Calculated properties

crystal; space group; case; method; remark; result; experimental value
Hf4CuP(101) surface; P4/mcc, No. 124; 6.0 Å thick layer; r2SCAN+SOC; doubtful: it includes the strain energy of another functional's geometry; specific surface energy 2.00 J/m^2; -
Sr2CaMg3(110) surface; P4/mmm, No. 123; 11.5 Å thick layer; hybrid DFT (HSE06); -; average DOS within approximately ±0.2 eV of the Fermi level 0.778 states/eV per atom; -
KAuH3; I4/mmm, No. 139; strontium at the potassium position (Sr_K), 1/8 substitution; DFT-PBEsol; doubtful; "total magnetic moment per cell 0.282 Bohr magnetons; largest atomic spin magnetic moment 0.012 Bohr magnetons"; -
Li2OsCl6; R-3; Ta substituting for Os, 1 in 4; DFT (r2SCAN); doubtful: it includes the strain energy of another functional's geometry; ΔE_sub -5.25 eV; -
LaRh6Sn4; P-6m2, No. 187; antimony at the tin position (Sb_Sn) (9-fold site), 1/12 substitution; DFT-PBEsol; -; average DOS within approximately ±0.4 eV of the Fermi level 0.475 states/eV per atom; -
PbZnSeTe; P3m1, No. 156; two-dimensional (2D) nanosheet, 1 monolayer; HSE06+D3; -; "calculated lowest direct bandgap 1.957 eV; hole effective mass (harmonic mean over directions) 0.201 m₀"; -
CaCuAs; P-6m2, No. 187; neutral vacant arsenic site (Va_As), 24-atom supercell; DFT (r2SCAN); -; average DOS within approximately ±0.4 eV of the Fermi level 0.270 states/eV per atom; -
Hf4Ru7Ge6; Im-3m, No. 229; -; DFT (r2SCAN); -; lattice parameter a 8.105 Å; -
La4AlGa3; C2/m; -; PET-OMAD-S (machine-learned potential); -; mean atomic volume 24.4 Å³/atom; -
Co2Ru4Ni6Cu3; C2/m, No. 12; -; PET-OMat-S (machine-learned potential); -; "isotropic shear modulus μ (Hill approximation) 94.76 GPa; isotropic Young's modulus in the Voigt–Reuss–Hill (VRH) scheme 246.0 GPa; maximum zone-centre phonon frequency ω_max of the modelled cell 276.0 cm⁻¹; energy of mixing ΔE_mix (reference states: Co2Ni2Cu and Ru2Ni2Cu, both in space group P-3m1) 10.24 meV per atom; ν_VRH 0.298; longitudinal acoustic velocity (polycrystalline average) 5.752 km/s"; -
AlB2; P6/mmm, No. 191; chromium at the aluminum position (Cr_Al), 4.17% Cr doping; DFT (r2SCAN); -; average DOS within approximately ±0.4 eV of the Fermi level 0.134 states/eV per atom; -
LaIrAl3(100) surface; I4mm, No. 107; 4.3 Å thick layer; MGGAC; -; WF 3.00 eV; -
Y2CuTe(110) surface; Cmcm, No. 63; 7.9 Å thick layer; PET-OMat-S (machine-learned potential); -; specific surface energy 0.91 J/m^2; -
Fe3Al; Immm, No. 71; -; DFT-PBEsol; -; "average DOS within approximately ±0.4 eV of the Fermi level 1.044 states/eV per atom; near-E_F spin polarization -18.71 %; isotropic shear modulus μ (Hill approximation) 86.21 GPa; isotropic Young's modulus in the Voigt–Reuss–Hill (VRH) scheme 224.2 GPa; largest atomic spin magnetic moment 2.353 Bohr magnetons; ν_VRH 0.300"; "Fe3Al (DO3, Fm-3m): Young's modulus = 140 GPa (nominal Fe3Al, alloy listed with about 2.5 wt% Cr and 1 wt% Nb); Fe3Al (bcc, CsCl superlattice): ordered moment = 2.14 μB (for Fe, Fe II site)"
NiCuAl; Cmcm, No. 63; -; DFT-PBEsol; -; E_form -0.42 eV/atom; -
FeCoSi; -; slab cut parallel to the (010) plane, ca. 7 Å thick, outermost cobalt exchanged for rhodium; DFT (r2SCAN); doubtful; net magnetic moment μ 1.13 μ_B/atom; -
ScHf3C2S2(11-20) surface; P3m1, No. 156; 8.4 Å thick layer; DFT (r2SCAN); -; specific surface energy 2.37 J/m^2; -
MgPdGa; Pnma, No. 62; -; DFT (r2SCAN); -; mean atomic volume 16.4 Å³/atom; -
SnGe2SiSe8; P-4, No. 81; neutral vacant silicon site (Va_Si), 48-atom supercell; hybrid DFT (HSE06); -; "calculated largest eigenvalue gap in the neighborhood of the Fermi level 1.397 eV; calculated E_LUMO − E_HOMO 1.397 eV"; -
PdNi3GeSi3; R3, No. 146; gold at the palladium position (Au_Pd), 1/4 substitution; OFR2; doubtful: it includes the strain energy of another functional's geometry; ΔE_sub 2.02 eV; -
BaSbP2; C2/m, No. 12; -; DFT-PBEsol; -; E_form -0.61 eV/atom; -
AsPSe3; C2/m, No. 12; -; DFT (r2SCAN); -; calculated band gap 0.88 eV; -
Mg2Ge; P31m, No. 157; neutral hydrogen in an interstitial position (H_i), Ge-rich limit, 27-atom supercell; DFT (r2SCAN); -; E_f 0.38 eV; -
MoRu3Si2; -; slab cut parallel to the (110) plane, thickness t ≈ 8 Å (ordered-cell indices), Ni substitution at the outermost Ru sites; hybrid DFT (HSE06); -; WF 4.64 eV; -
ZnCN2; C2, No. 5; gallium at the carbon position (Ga_C), 1/8 substitution; DFT-PBEsol; doubtful: the cell isn't fully relaxed; ΔE_sub 3.66 eV; -
SrAuBi2; P4/nmm, No. 129; -; MACE-MPA-0 (machine-learned potential); without LO-TO splitting; highest Γ-point phonon frequency 117 cm⁻¹; -
ordered Ta0.5Nb0.5Mo; Cmm2, No. 35; -; MACE-MPA-0 (machine-learned potential); -; mean atomic volume 16.9 Å³/atom; -
MoGe5N8; Pm, No. 6; intermediate pair; DFT-PBEsol; -; "total magnetic moment per cell 2.075 Bohr magnetons; largest atomic spin magnetic moment 1.162 Bohr magnetons; defect pairing energy (negative when pairing is favourable) -0.485 eV"; -
CaMg2PBi; P3m1; Ag substituting for Mg (4-fold site), 1 in 18; hybrid DFT (HSE06); -; "calculated largest eigenvalue gap in the neighborhood of the Fermi level 0.975 eV; calculated E_LUMO − E_HOMO 0.000 eV"; -
Ba6NO3F2(010) surface; C2/m, No. 12; 17.6 Å thick layer; r2SCAN+D3(BJ)-ATM; -; specific surface energy 0.54 J/m^2; -
Sn3P4(11-20) surface; R-3m, No. 166; 8.2 Å thick layer; hybrid DFT (HSE06); doubtful: it includes the strain energy of another functional's geometry; specific surface energy 0.44 J/m^2; -
Sc5TiAs6; C2/m, No. 12; neutral arsenic self-interstitial (As_i), 36-atom supercell, referenced to the pure elements; hybrid DFT (HSE06); doubtful: it includes the strain energy of another functional's geometry; E_f 4.39 eV; -